formula & space group & case & method & remark & result \\
\hline
In$_{3}$Ga & Cmmm & at 1 GPa & LDA & without LO-TO splitting & highest-frequency Γ mode without LO–TO splitting 132 cm-1 \\
RuCd$_{2}$Al & Pm & - & MACE-MPA-0 (machine-learned potential) & - & minimum optical phonon frequency ω$_{min}$ at the Γ point (imaginary modes negative) 23.65 cm-1 \\
NiCu & Pm-3m & - & WC & - & ΔE$_{f}$ 0.09 eV atom⁻¹ \\
FeB-type zirconium monosilicide & - & +3% biaxial strain parallel to (001) & PBEsol & - & longest Si bond length in the first coordination shell 2.931 Å; ε$_{zz}$ (z normal to the (001) plane) -1.513 % \\
InGa3Sb4 & P3m1 & -3% biaxial strain in the (0001) plane & PBEsol & - & volume 28.7 Å^3/atom \\
ZrTaSe2Te2 & P2/m & - & PBE & - & ΔE$_{f}$ -0.83 eV atom⁻¹ \\
L12 Cu$_{3}$Ag & Pm-3m & (001) plane strained biaxially by +2%, remaining dimensions unchanged & LDA & doubtful & average Fermi velocity 8.487 10⁵ m/s \\
SnF2 & P41212 & +1.6% uniaxial strain along [100] & PBE & - & calculated minimum direct band gap 3.884 eV \\